Computed values

crystal	theory	remark	result
Ru(0001)–orthorhombic perovskite-structured SrSnO3(001) interface	r2SCAN+rVV10	the interface didn't stay intact; this method failed a lab check: a work of adhesion's change between two substrates	interfacial work of separation 2.25 J/m2; work of adhesion (limited to the metal's work of cohesion) 2.25 J/m2; contact angle (CA) 108 °
Pd20Te7(10-11) deposited on CaNb2O4(010)	r2SCAN+rVV10	this method failed a lab check: work of separation	interfacial work of separation 1.56 J/m2